Calculated properties

Within r²SCAN+U, MnF2 [Pca21] is found to have a magnetic moment of 0.0 μB/atom.

Within r²SCANh, Pb4Sn2TaAsO13 [C2] is found to have a magnetic moment of 0.0 μB/atom.

AgCuZn2Au2Si2Te8 [P2] was studied in r²SCAN, where its magnetic moment equals 0.0 μB/atom.

LaTiCrB6 [Imm2] was studied in r²SCAN, where its magnetic moment equals 0.0 μB/atom.

χ-WCo3 was studied in r²SCAN, where its magnetic moment equals 0.0 μB/atom.

Within r²SCAN, sodium yttrium bromide [P21/c] is found to have a magnetic moment of 0.0 μB/atom.

Within r²SCAN+U, Cr2TiV2O10 [P42nm] is found to have a magnetic moment of 0.0 μB/atom.

silver niobium oxide [R3c] was studied in r²SCAN, where its magnetic moment equals 0.0 μB/atom.

ordered Hf0.75Ti0.25PtSn [P-43m] was studied in r²SCAN, where its magnetic moment equals 0.0 μB/atom.

Within r²SCAN, erbium(III) chloride [C2/m] (remark: 4f moments left out) is found to have a magnetic moment of 0.0 μB/atom.

Within r²SCAN, LiLaMg2 [Cmcm] is found to have a magnetic moment of 0.0 μB/atom.

Zn2AlPN4 [Aem2] was studied in r²SCAN, where its magnetic moment equals 0.0 μB/atom.

Cd2AuGaTe4 [I-42m] was studied in r²SCAN, where its magnetic moment equals 0.0 μB/atom.

Within r²SCAN, Li63Al8N8 [P3m1] is found to have a magnetic moment of 0.0 μB/atom.

Within r²SCAN, ordered Hg0.5Zn0.5Se [I-42d] is found to have a magnetic moment of 0.0 μB/atom.

Within r²SCAN, NaLi2ErO3 [P21/c] (remark: 4f moments left out) is found to have a magnetic moment of 0.0 μB/atom.

K2LiAsO4 [Pbca] was studied in r²SCAN, where its magnetic moment equals 0.0 μB/atom.

Within HSE06, MgIn2P12N22 [Pm] is found to have a magnetic moment of 0.0 μB/atom.

alpha-Li2IrO3 [C2/m] was studied in r²SCAN+rVV10, where its magnetic moment equals 0.0 μB/atom.

Within r²SCAN, Cs4Sr4(AsO3)3(BO3) [R3] is found to have a magnetic moment of 0.0 μB/atom.

Within HSE06, LaGa3O6 [C2/c] is found to have a magnetic moment of 0.0 μB/atom.

Sc3Ru4In [Im-3m] was studied in revTPSS, where its magnetic moment equals 0.0 μB/atom.

Within r²SCAN, Mg8Ti3NbCO7N4 [P3m1] is found to have a magnetic moment of 0.0 μB/atom.

ZrSnN2 [R3m] was studied in r²SCAN, where its magnetic moment equals 0.0 μB/atom.

GeTe3 [P4/mmm] was studied in r²SCAN+rVV10, where its magnetic moment equals 0.0 μB/atom.

Within r²SCAN+rVV10, AgBi8Cu7O8S8 [P-4m2] is found to have a magnetic moment of 0.0 μB/atom.

ordered Cu2Cd0.5Zn0.5O4 [F-43m] was studied in r²SCAN, where its magnetic moment equals 0.6 μB/atom.

Within r²SCAN, YNb3O6 [P6322] is found to have a magnetic moment of 0.0 μB/atom.

LiYMgMoN4 [Pc] was studied in r²SCAN, where its magnetic moment equals 0.0 μB/atom.

NaSc(TeO3)2 [R3] was studied in HSE06+D3, where its magnetic moment equals 0.0 μB/atom.

Within r²SCAN+U, barium calcium tungstate [I4/m] is found to have a magnetic moment of 0.0 μB/atom.

YSc3 [Cmcm] was studied in r²SCAN, where its magnetic moment equals 0.0 μB/atom.